First-principles data

At the DFT (r2SCAN) level, Mn1 Ta6 W5 in Immm, #71 shows an electrons per atom (filled shells, Ta 5d) of 4.0, a band centre from the Fermi level (filled shells, Ta 5d) of -2.25 eV, an electrons per atom (filled shells, W 5d) of 5.1, a band centre from the Fermi level (filled shells, W 5d) of -2.12 eV, an electrons per atom (filled shells, Mn 3d) of 5.6 and a band centre from the Fermi level (filled shells, Mn 3d) of -2.38 eV.
According to r2SCAN+rVV10, Au1 Fr1 Pu1 Se3 in Cmcm, #63 has an electrons per atom (filled shells, Au 5d) of 9.5, a band centre from the valence band top (filled shells, Au 5d) of -3.81 eV, an electrons per atom (filled shells, Pu 6d) of 2.4, an electrons per atom (filled shells, Pu 5f) of 5.2, a band centre from the valence band top (filled shells, Pu 5f) of -1.41 eV and an electrons per atom (filled shells, Se 4p) of 4.5.
At the DFT (r2SCAN) level, Cu1 H6 Ir1 Li2 in P-3m1, #164 shows a hole mass (in the ab plane) of 1.5 m_e and a hole mass (along c) of 0.73 m_e.
At the DFT (r2SCAN) level, Ho1 Pt1 Sn1 in P-62m, #189 shows a formation energy of -1.20 eV/atom.